Calculated properties

Formula; Symmetry; Case; Functional; Remark; Electron affinity [eV]
BaSm2S4(001) slab; Pnma; outermost layer S, subsurface S and Ba, from the bulk band edges; r2SCAN+rVV10; 4f levels left out; 4.02